Simulation summary

According to TM, a neutral Si vacancy defect in Ti₃Ni₄Ge₂Si₂ (C2/m) (33-atom cell, from the pure elements) (remark: doubtful: it includes the strain energy of another functional's geometry) has a defect formation enthalpy ΔH_f of 3.80 eV.
At the DFT (PBEsol) level, Sr substituting for Ti (site 2 of 2) in D024 TiPd3 (P63/mmc) (1 in 12) shows an electronic density of states near the Fermi level (within about 0.4 eV) of 0.276 states/eV per atom.